Computed values

DFT (r2SCAN) run on HgPd2PtO6 (Cmmm, orthorhombic) finished: ε2^inter(0.5 eV) = 9.7, ε2^inter(0.75 eV) = 11, ε2^inter(1 eV) = 6.0, ε2^inter(1.25 eV) = 18, ε2^inter(1.5 eV) = 15, ε2^inter(2 eV) = 16
DFT (r2SCAN) run on Sr2UNpN6 (C2/m, monoclinic) finished: ε2^inter(3 eV) = 5.7, ε2^inter(5 eV) = 7.7
DFT (r2SCAN) run on CeCoIn5 (P4/mmm, tetragonal) finished: ε2^inter(3 eV) = 16, ε2^inter(5 eV) = 8.0
DFT (r2SCAN) run on bcc tin finished: ε2^inter(0.5 eV) = 26, ε2^inter(0.75 eV) = 26, ε2^inter(1 eV) = 29, ε2^inter(1.25 eV) = 31, ε2^inter(1.5 eV) = 27, ε2^inter(2 eV) = 24